First-principles data

| Crystal | Symmetry | Case | Theory | Remark | Formation energy [eV] |
|---|---|---|---|---|---|
| ZrTi3O8 | Cmmm | neutral Zr-on-Ti antisite (site 1 of 2), 24-atom cell, from the pure elements | DFT (r2SCAN) | - | -0.87 |
| 2H-molybdenum(IV) sulfide | - | neutral Mo vacancy, biaxially strained by +1.5% in the (0001) plane, supercell of 24 atoms, sulfur-rich | DFT (LDA) | doubtful: it includes the strain energy of another functional's geometry | 3.84 |
| cubic Cl3CsHg | No. 221 | neutral interstitial Cs, 40-site supercell, all Δμ = 0 relative to the elemental phases | DFT (PBE) | doubtful: it includes the strain energy of another functional's geometry | -0.89 |
| CoNiSi4 | Imma | neutral Co-on-Ni antisite (site 1 of 2), 24-atom cell, from the pure elements | DFT (PBEsol) | doubtful: it includes the strain energy of another functional's geometry | -0.26 |
| SnGe3 | Fmm2 | neutral Sn vacancy, 32-atom cell, Sn-rich | LAK | doubtful: it includes the strain energy of another functional's geometry | 2.23 |
| trigonal C3NbTaTi | No. 156 | neutral Ta-on-Nb antisite defect, 24-site supercell, all Δμ = 0 relative to the elemental phases | SevenNet-l3i5 (machine-learned potential) | - | -0.32 |
| SrCaZr2Al8 | Cm | neutral Al interstitial, 36-atom cell, from the pure elements | r²SCAN+SOC | doubtful: it includes the strain energy of another functional's geometry | 3.50 |
| rhombohedral AlCdInO4 | No. 160 | neutral O vacancy (site 2 of 4), 28-site supercell, all Δμ = 0 relative to the elemental phases | WC | doubtful: it includes the strain energy of another functional's geometry | 4.11 |
| tetragonal AlGaN2 | No. 115 | neutral Ga vacancy, 32-site supercell, all Δμ = 0 relative to the elemental phases | DFT (PBE) | doubtful: it includes the strain energy of another functional's geometry | 6.53 |
| monoclinic Ge3Si7 | No. 8 | neutral Si vacancy (site 1 of 7), Si-rich case, periodic cell with 30 atoms | SevenNet-l3i5 (machine-learned potential) | - | 2.50 |
| orthorhombic Mo3ReS8 | No. 25 | neutral interstitial Mo, 24-site supercell, all Δμ = 0 relative to the elemental phases | r²SCAN+D3(BJ)-ATM | - | 1.83 |
| rhombohedral Al3As4B | No. 160 | neutral Al vacancy (site 3 of 3), 32-site supercell, all Δμ = 0 relative to the elemental phases | rSCAN | doubtful: it includes the strain energy of another functional's geometry | 3.88 |
| HfO2 | P42/nmc | neutral O vacancy, under +2.25% of biaxial strain in the (001) plane, 24-atom cell, Hf-rich | DFT (LDA) | - | 0.99 |
| tetragonal tin(IV) oxide | No. 87 | neutral O vacancy (site 2 of 2), O-rich case, periodic cell with 36 atoms | DFT (PBE) | doubtful: it includes the strain energy of another functional's geometry | 3.32 |
| monoclinic Si13Sn | No. 8 | neutral interstitial Si, Sn-rich case, periodic cell with 42 atoms | DFT (PBEsol) | - | 2.25 |
| Ta3Nb | Fm-3m | neutral Ta-on-Nb antisite, 32-atom cell, Ta-rich | DFT (LDA) | doubtful: it includes the strain energy of another functional's geometry | 0.03 |
| orthorhombic AlGa3N4 | No. 35 | neutral Ga-on-Al antisite defect, in-plane strain: +1% biaxial, plane: (110), cell size: 32 atoms, μi = μi(pure element) | MACE-MPA-0 (machine-learned potential) | - | 1.88 |
| α-trimagnesium diantimonide | - | neutral Mg vacancy (6-fold site), Sb-rich case, periodic cell with 30 atoms | MACE-MPA-0 (machine-learned potential) | - | 0.74 |
| cubic silicon(IV) oxide | No. 198 | neutral O vacancy (site 1 of 2), Si-rich case, periodic cell with 24 atoms | PBE+D3(BJ) | doubtful: it includes the strain energy of another functional's geometry | 0.96 |
| TiNb3C2N2 | P-6m2 | neutral C vacancy, 32-atom cell, from the pure elements | DFT (PBE) | - | 0.93 |
| tetragonal C3Nb2W2 | No. 139 | neutral O in an interstitial position, 35-site supercell, all Δμ = 0 relative to the elemental phases | DFT (PBE) | doubtful: it includes the strain energy of another functional's geometry | -2.21 |
| monoclinic C5Ta4Zr | No. 12 | neutral C vacancy (next to 6 Ta), 30-site supercell, all Δμ = 0 relative to the elemental phases | DFT (PBE) | - | 0.51 |
| hexagonal MoSe2Te2W | No. 187 | neutral Se vacancy, 24-site supercell, all Δμ = 0 relative to the elemental phases | rVV10 | - | 3.42 |
| hexagonal MoS2TaTe2 | No. 187 | neutral S vacancy, 24-site supercell, all Δμ = 0 relative to the elemental phases | r²SCAN+rVV10 | doubtful: it includes the strain energy of another functional's geometry | 3.20 |